Simulation summary

Task: estimate the r2SCAN result for the 193Ir nuclear gamma resonance (NGR) spectrum of Sc6IrZn5 (Cmmm).
Answer: ΔEQ(Ir) 0.33 mm/s, electric field gradient Vzz at Ir 1.94 ×10²¹ V/m² and asymmetry parameter of the electric field gradient at Ir 0.84

Task: estimate the r²SCAN+rVV10 result for HgC4N2H4Cl2 (C2/m).
Answer: root mean square displacement (RMSD) of Hg along the crystallographic a axis at 298 K 0.180 Å, square root of the b-axis mean-square displacement of Hg at 298 K 0.138 Å, rms displacement of Hg along c at 298 K 0.155 Å, root mean square displacement (RMSD) of C along the crystallographic a axis at 298 K 0.151 Å, square root of the b-axis mean-square displacement of C at 298 K 0.147 Å and rms displacement of C along c at 298 K 0.202 Å

Task: estimate the r2SCAN result for Sr5PdAu2 (I4/mcm).
Answer: unsigned quadrupole coupling constant (QCC) of Au 172 MHz and highest NQR transition frequency for Au 87.4 MHz

Task: estimate the r²SCAN+rVV10 result for K3AuI (P21/m).
Answer: electric field gradient Vzz at Au 15.4 ×10²¹ V/m², asymmetry parameter of the electric field gradient at Au 0.49, unsigned quadrupole coupling constant (QCC) of Au 203 MHz and highest NQR transition frequency for Au 106 MHz

Q: What does GW (G0W0@r²SCAN) give for orthorhombic AgAlO2?
A: The calculated VBM–CBM gap is 3.16 eV.
In experiments on AgAlO2 (Pna21), the band gap is 2.95 eV (orthorhombic β).

Task: estimate the r2SCAN result for the 197Au nuclear gamma resonance (NGR) spectrum of Hf3AuN (Cmcm).
Answer: ΔEQ(Au) 3.96 mm/s, electric field gradient Vzz at Au 35.6 ×10²¹ V/m² and asymmetry parameter of the electric field gradient at Au 0.55

Task: estimate the r²SCAN+rVV10 result for the BaNb2O6(001) (C2221)/CaUO4(01-12) (R-3m) interface.
Answer: interfacial dipole 0.66 eV

Q: What does GW (G0W0@r²SCAN) give for CoAuS2 (R-3m)?
A: The calculated smallest valence-to-conduction band separation at the same k-point is 1.58 eV, the Z factor at the valence band edge is 0.76, the quasiparticle weight at the conduction band minimum is 0.71, the calculated band-gap energy (incl. SOC) is 0.88 eV and the calculated spin-orbit-corrected direct band-gap energy is 1.58 eV.

Q: What does r²SCAN+rVV10 give for Mg3Ga2Se6 (R3)?
A: The per-axis rms displacement of Mg atoms from equilibrium at 298 K is 0.126 Å, the per-axis rms displacement of Ga atoms from equilibrium at 298 K is 0.113 Å and the per-axis rms displacement of Se atoms from equilibrium at 298 K is 0.117 Å.

Task: estimate the r²SCAN+U result for InCrVF6 (P312).
Answer: per-axis rms displacement of In atoms from equilibrium at 298 K 0.173 Å, per-axis rms displacement of Cr atoms from equilibrium at 298 K 0.116 Å, per-axis rms displacement of V atoms from equilibrium at 298 K 0.118 Å and per-axis rms displacement of F atoms from equilibrium at 298 K 0.147 Å

Q: What does dielectric-dependent PBE0 give for amorphous Mg0.8Ti0.2O0.87N0.22 on GaN (remark: a learned potential made the glass)?
A: The calculated Eg,ins is 4.945 eV.

Task: estimate the r2SCAN result for Y3PtGa5 (P-62m).
Answer: electric field gradient Vzz at Pt 0.90 ×10²¹ V/m² and asymmetry parameter of the electric field gradient at Pt 0.00

Q: What does r2SCAN give for the 193Ir nuclear gamma resonance (NGR) spectrum of Rh2IrAl3 (P4/mmm)?
A: The ΔEQ(Ir) is -0.18 mm/s, the electric field gradient Vzz at Ir is -1.14 ×10²¹ V/m² and the asymmetry parameter of the electric field gradient at Ir is 0.00.

Q: What does HSE06 with spin–orbit coupling give for Zn2Sn2Sb3P (C2)?
A: The Seebeck coefficient at zero doping and 300 K with 1/τ(E) ∝ DOS(E) is -265 μV/K.

Task: estimate the GW (G0W0@HSE06) result for Cu2HgSnTeSe3 (Cm).
Answer: calculated smallest valence-to-conduction band separation at the same k-point 0.37 eV

Q: What does HSE06 give for an Ag interstitial defect in HfSiO4 glass (remark: this method missed its lab check; a learned potential made the glass)?
A: The σ[ε_vert(0→+1) − E_VBM] over sites is 0.78 eV, the σ[ε_vert(0→-1) − E_VBM] over sites is 0.32 eV and the σ[ε_vert(-1→0) − E_VBM] over sites is 0.86 eV.

Task: estimate the r²SCAN with spin–orbit coupling result for Mn2Fe3Al3 (Immm).
Answer: manganese orbital moment m_orb for the [1 0 0.39] spin direction 0.010 μ_B and orbital magnetic moment of manganese with spins along the b axis 0.010 μ_B

Q: What does r²SCAN+rVV10 give for the NbAs(001) (I41md)/Al5C3N(0001) (P63/mmc) interface (remark: this method failed a lab check: work of separation)?
A: The work of separation is 0.53 J/m².

Task: estimate the r²SCAN+rVV10 result for LaIrBr (P-3m1).
Answer: unsigned quadrupole coupling constant (QCC) of Ir 326 MHz and highest NQR transition frequency for Ir 163 MHz

Task: estimate the r2SCAN result for Nb2IrB2 (P4/mbm).
Answer: unsigned quadrupole coupling constant (QCC) of Ir 115 MHz, highest NQR transition frequency for Ir 57.7 MHz, electric field gradient Vzz at B -0.05 ×10²¹ V/m², asymmetry parameter of the electric field gradient at B 0.35, unsigned quadrupole coupling constant (QCC) of B 0.045 MHz and highest NQR transition frequency for B 0.023 MHz

Task: estimate the r2SCAN result for CaYPdAu (Amm2).
Answer: electric field gradient Vzz at Au 12.6 ×10²¹ V/m² and asymmetry parameter of the electric field gradient at Au 0.22

Task: estimate the r²SCAN with spin–orbit coupling result for YMn6Ga2Sn4 (P6/mmm).
Answer: orbital moment μL of Mn for spins parallel to the c axis 0.012 μ_B, orbital moment μL of Ga for spins parallel to the c axis 0.000 μ_B, orbital magnetic moment of yttrium with spins along the a axis -0.013 μ_B, orbital magnetic moment of manganese with spins along the a axis 0.015 μ_B and orbital magnetic moment of gallium with spins along the a axis -0.003 μ_B

Q: What does r²SCAN with spin–orbit coupling give for Sc3Ni8Ir (R3m)?
A: The magnetocrystalline energy is 0.20 meV per magnetic atom.

Q: What does HSE06 with spin–orbit coupling give for hole carriers in Bi2Ge3S6 (C2/m)?
A: The highest power factor normalised by the relaxation time at 300 K with a Seebeck coefficient of magnitude no less than 100 microvolts per K is 5.5 ×10¹⁰ W/(m K² s).

Q: What does r²SCAN with spin–orbit coupling give for FeNi3Cu4 (C2/m)?
A: The orbital magnetic moment of iron with spins along the b axis is 0.051 μ_B and the iron orbital moment m_orb for the [−0.42 0 1] spin direction is 0.057 μ_B.

Task: estimate the r²SCAN+rVV10 with HSE06 band edges result for ML Bi2Te3 supported on RuO2(110) (remark: this method failed a lab check: a barrier's change between two contacts, against spectra).
Answer: n-type SBH -0.47 eV and p-type SBH 0.907 eV

Q: What does r²SCAN+rVV10 shifted to the HSE06 gap give for SiSe (Cmc21)?
A: The direct absorption onset at α = 10 μm⁻¹ is 2.71 eV and the 589 nm absorption coefficient due to k-conserving transitions is 5.6 per μm.

Q: What does r²SCAN+rVV10 give for monolayer Bi2Te2S stacked on monolayer MoO3 (remark: unreliable, as it has next to no gap)?
A: The interlayer distance is 2.968 Å.

Q: What does r2SCAN give for LiLa(CN2)2 (P21/m) (at 300 K)?
A: The a-axis κph within one 100 nm crystallite is 3.3 W m-1 K-1, the phonon thermal conductivity in the b direction inside one 100 nm grain is 4.3 W m-1 K-1 and the single-grain lattice thermal conductivity κl (c axis, 100 nm grain) is 3.3 W m-1 K-1.

Task: estimate the r²SCAN+U result for rodolicoite (FePO4) (at 300 K).
Answer: % of heat-carrying phonon scattering from 4ph processes 7 and percent of lattice heat conduction due to interband phonon tunneling 11

Q: What does r2SCAN give for NiPd2 (Pnma)?
A: The Fermi-level DOS projected onto Ni 3d orbitals (per eV per Ni atom) is 0.84 and the Fermi-level DOS projected onto Pd 4d orbitals (per eV per Pd atom) is 0.49.

Task: estimate the r²SCAN with HSE06 band edges result for CdZnTe2(110) covered by W (remark: this method failed a lab check: a barrier's change between two contacts on one III–V crystal; this method failed a lab check: a barrier's change between two nitrides or other such compounds on Si or Ge).
Answer: n-type SBH 0.27 eV and p-type SBH 1.21 eV